Simulation summary

According to MS-PBEl, the Ag2Ba4N (010) surface (P2_1/m) (3.8 Å film) (remark: doubtful: the cells may differ in a second way, such as a distortion that only some of them made, so their differences needn't come from the stated change) has an average DOS within approximately ±0.2 eV of the Fermi level of 1.073 states/eV per atom.
At the PBEsol level, the (11-20) surface of CaYPt4Sn2 (P-6m2) (4.5 Å film) (remark: doubtful) shows an average DOS within approximately ±0.2 eV of the Fermi level of 0.600 states/eV per atom.
At the HSE06 level, NbNiSn (F-43m) shows an average DOS within approximately ±0.2 eV of the Fermi level of 0.728 states/eV per atom and a mean Fermi velocity ⟨v_F⟩ of 3.601 10⁵ m/s.
At the optPBE-vdW level, In5Ir2Ba (Immm) shows an average DOS within approximately ±0.2 eV of the Fermi level of 0.510 states/eV per atom.
At the optPBE-vdW level, GeSi3C3Sn (Amm2) shows an average DOS within approximately ±0.2 eV of the Fermi level of 0.090 states/eV per atom.
At the r2SCAN level, a freestanding sheet of TiHf3Te8 (R-3m) (3 layers) (remark: doubtful) shows an average DOS within approximately ±0.2 eV of the Fermi level of 0.205 states/eV per atom.
At the PBEsol level, the orthorhombic perovskite NbSrO3 (100) surface (8.5 Å film) shows an average DOS within approximately ±0.2 eV of the Fermi level of 0.401 states/eV per atom.
At the mBEEF level, AlFeCr2 (F-43m) (remark: doubtful) shows an average DOS within approximately ±0.2 eV of the Fermi level of 0.507 states/eV per atom, a mean Fermi velocity ⟨v_F⟩ of 1.135 10⁵ m/s, a spin polarization around the Fermi energy of -99.78 % and a largest atomic spin magnetic moment of 2.597 Bohr magnetons.